First-principles data

Crystal; Functional; Remark; Log10 of the rate per molecule in s⁻¹ under 100 Pa of the co-reactant (200 °C); Log10 of the rate per molecule in s⁻¹ under 100 Pa of the co-reactant (300 °C)
gas-phase reaction Sc(OMe)3 + NH3 → Sc(NH2)(OMe)2 + MeOH; transition-state theory on ωB97M(2)//PBE0-D3(BJ); "not checked against measurements; the saddle lies below the separated products; the reactants first form a complex; the barrier from the reactants' complex may be much higher"; -0.4; 1.1